Simulation summary

binary-encounter-Bethe (BEB) theory on G0W0 levels//ωB97X-D3(BJ) predicts that gaseous GeH2(iBu) (name: dihydrido(isobutyl)germanium) (remark: not checked against measurements) has a total electron-impact ionization cross section at 10 eV of 0.338 Å², a total electron-impact ionization cross section at 12 eV of 0.852 Å², a total electron-impact ionization cross section at 15 eV of 2.79 Å², a total electron-impact ionization cross section at 20 eV of 6.70 Å², a total electron-impact ionization cross section at 30 eV of 12.1 Å² and a total electron-impact ionization cross section at 50 eV of 16.0 Å².

binary-encounter-Bethe (BEB) theory on G0W0 levels//ωB97X-D3(BJ) gives gaseous PH2Et (name: ethylphosphine) (remark: not checked against measurements) a total electron-impact ionization cross section at 10 eV of 0.0745 Å², a total electron-impact ionization cross section at 12 eV of 0.470 Å², a total electron-impact ionization cross section at 15 eV of 1.68 Å², a total electron-impact ionization cross section at 20 eV of 4.22 Å², a total electron-impact ionization cross section at 30 eV of 7.78 Å² and a total electron-impact ionization cross section at 50 eV of 10.3 Å².

binary-encounter-Bethe (BEB) theory on G0W0 levels//ωB97X-D3(BJ) gives gaseous B(OMe) (name: methoxoboron) (remark: not checked against measurements) a total electron-impact ionization cross section at 10 eV of 0.0974 Å², a total electron-impact ionization cross section at 12 eV of 0.442 Å², a total electron-impact ionization cross section at 15 eV of 1.03 Å², a total electron-impact ionization cross section at 20 eV of 2.24 Å², a total electron-impact ionization cross section at 30 eV of 4.21 Å² and a total electron-impact ionization cross section at 50 eV of 5.92 Å².

binary-encounter-Bethe (BEB) theory on G0W0 levels//ωB97X-D3(BJ) gives gaseous Se(vinyl)Cl (name: chloro(vinyl)selenium) (remark: not checked against measurements) a total electron-impact ionization cross section at 10 eV of 0.300 Å², a total electron-impact ionization cross section at 12 eV of 0.880 Å², a total electron-impact ionization cross section at 15 eV of 2.57 Å², a total electron-impact ionization cross section at 20 eV of 5.58 Å², a total electron-impact ionization cross section at 30 eV of 9.63 Å² and a total electron-impact ionization cross section at 50 eV of 12.6 Å².

binary-encounter-Bethe (BEB) theory on G0W0 levels//ωB97X-D3(BJ) predicts that gaseous Cd(OH) (name: hydroxocadmium) (remark: not checked against measurements) has a total electron-impact ionization cross section at 10 eV of 0.214 Å², a total electron-impact ionization cross section at 12 eV of 0.706 Å², a total electron-impact ionization cross section at 15 eV of 1.50 Å², a total electron-impact ionization cross section at 20 eV of 2.78 Å², a total electron-impact ionization cross section at 30 eV of 4.81 Å² and a total electron-impact ionization cross section at 50 eV of 6.60 Å².

binary-encounter-Bethe (BEB) theory on Hartree-Fock orbitals with an ωB97M-V threshold gives gaseous Ru(PF3)5 (name: pentakis(trifluorophosphine)ruthenium) (remark: not checked against measurements) a total electron-impact ionization cross section at 10 eV of 0.229 Å², a total electron-impact ionization cross section at 12 eV of 0.750 Å², a total electron-impact ionization cross section at 15 eV of 1.66 Å², a total electron-impact ionization cross section at 20 eV of 3.90 Å², a total electron-impact ionization cross section at 30 eV of 11.8 Å² and a total electron-impact ionization cross section at 50 eV of 21.6 Å².

binary-encounter-Bethe (BEB) theory on G0W0 levels//ωB97X-D3(BJ) gives gaseous Zn(allyl)Cl (name: (allyl)chlorozinc) (remark: not checked against measurements) a total electron-impact ionization cross section at 10 eV of 0.124 Å², a total electron-impact ionization cross section at 12 eV of 0.581 Å², a total electron-impact ionization cross section at 15 eV of 2.26 Å², a total electron-impact ionization cross section at 20 eV of 5.33 Å², a total electron-impact ionization cross section at 30 eV of 9.76 Å² and a total electron-impact ionization cross section at 50 eV of 13.4 Å².

binary-encounter-Bethe (BEB) theory on G0W0 levels//ωB97X-D3(BJ) predicts that gaseous Ti(SH)4 (name: tetrakis(sulfanyl)titanium) (remark: not checked against measurements) has a total electron-impact ionization cross section at 10 eV of 0.0154 Å², a total electron-impact ionization cross section at 12 eV of 1.43 Å², a total electron-impact ionization cross section at 15 eV of 4.69 Å², a total electron-impact ionization cross section at 20 eV of 9.86 Å², a total electron-impact ionization cross section at 30 eV of 16.2 Å² and a total electron-impact ionization cross section at 50 eV of 20.4 Å².

binary-encounter-Bethe (BEB) theory on G0W0 levels//ωB97X-D3(BJ) predicts that gaseous CoCl2(py) (name: dichloro(pyridine)cobalt) (remark: not checked against measurements) has a total electron-impact ionization cross section at 10 eV of 0.00861 Å², a total electron-impact ionization cross section at 12 eV of 0.836 Å², a total electron-impact ionization cross section at 15 eV of 3.32 Å², a total electron-impact ionization cross section at 20 eV of 7.80 Å², a total electron-impact ionization cross section at 30 eV of 14.6 Å² and a total electron-impact ionization cross section at 50 eV of 20.7 Å².

binary-encounter-Bethe (BEB) theory on G0W0 levels//ωB97X-D3(BJ) gives gaseous GaI (name: gallium monoiodide) (remark: not checked against measurements) a total electron-impact ionization cross section at 10 eV of 0.355 Å², a total electron-impact ionization cross section at 12 eV of 1.71 Å², a total electron-impact ionization cross section at 15 eV of 3.58 Å², a total electron-impact ionization cross section at 20 eV of 5.89 Å², a total electron-impact ionization cross section at 30 eV of 8.32 Å² and a total electron-impact ionization cross section at 50 eV of 9.53 Å².

binary-encounter-Bethe (BEB) theory on Hartree-Fock orbitals with an ωB97M-V threshold gives gaseous MoFCl4 (name: tetrachlorofluoromolybdenum) (remark: not checked against measurements; its ionization threshold is unsure) a total electron-impact ionization cross section at 10 eV of 0.0112 Å², a total electron-impact ionization cross section at 12 eV of 0.144 Å² and a total electron-impact ionization cross section at 15 eV of 1.30 Å².

binary-encounter-Bethe (BEB) theory on Hartree-Fock orbitals with an ωB97M-V threshold predicts that gaseous Ta(SH) (name: (sulfanyl)tantalum) (remark: not checked against measurements; a ground state's spin is unsure) has a total electron-impact ionization cross section at 10 eV of 1.02 Å².